DFT results

| Crystal | Symmetry | System | Method | Result |
|---|---|---|---|---|
| LaMnGe2 | #63 | - | r2SCAN meta-GGA | shear modulus 41 GPa; E-modulus 103 GPa |
| pyrochlore Bi2Ru2O7 | - | - | DFT (PBEsol) | shear modulus 99 GPa; E-modulus 255 GPa |
| Y3Tl | #194 | (10-10) facet | r2SCAN meta-GGA | specific surface energy 0.96 J m-2 |
| NbTe5 | #63 | - | r2SCAN+D4 | bulk elastic modulus 21 GPa |
| CsGaTe2 | #15 | - | HSE06 hybrid DFT | calculated band gap Eg 2.13 eV |
| YZr4Ru5 | #123 | (111) facet | r2SCAN meta-GGA | E_vac − EF 3.82 eV |
| V4GaSnC2 | Pmmn | - | r2SCAN meta-GGA | formation enthalpy -0.48 eV atom⁻¹ |
| ZrTi4N | #15 | C at an interstitial site (C(i)) | r2SCAN meta-GGA | binding energy of a single interstitial C atom 1.72 eV; relaxation volume of one C interstitial 4.8 Å³; Δμ_tot of the cell upon incorporation of a single C atom 0.00 μ_B |
| LiAsF6 | #148 | - | r2SCAN+rVV10 | average volume per atom 11.0 Å3/atom |
| spinel MgGa2O4 | - | - | HSE06 hybrid DFT | calculated minimum direct energy gap 5.11 eV; calculated SOC-corrected band gap 5.10 eV |
| ZnSnSbP | #9 | - | QSGW with the vertex | quasiparticle band gap from QSGW including vertex corrections 0.89 eV; minimum direct band gap from QSGW with vertex corrections 0.89 eV |
| Si2Te | #63 | - | r2SCAN meta-GGA | shear modulus 18 GPa; E-modulus 44 GPa |